Simulation summary

| formula | space group | theory | result |
|---|---|---|---|
| Ba2ZrTe2S2 | I4/mmm, no. 139 | r2SCAN+rVV10 | ab-plane effective electron mass 0.21 m0 |
| La11Fe4Ge6 | C2/m, no. 12 | r2SCAN | mean atomic volume 27 Å³/atom |
| LaSc2Co9 | R-3m, no. 166 | r2SCAN | La 5d partial density of states at the Fermi level per eV per La atom 0.47; La 4f partial density of states at the Fermi level per eV per La atom 0.13; Sc 3d partial density of states at the Fermi level per eV per Sc atom 0.43; Co 3d partial density of states at the Fermi level per eV per Co atom 1.01 |
| Bi2MnSe4 | C2/m, no. 12 | r2SCAN+rVV10 | average electron effective mass 0.21 m0 |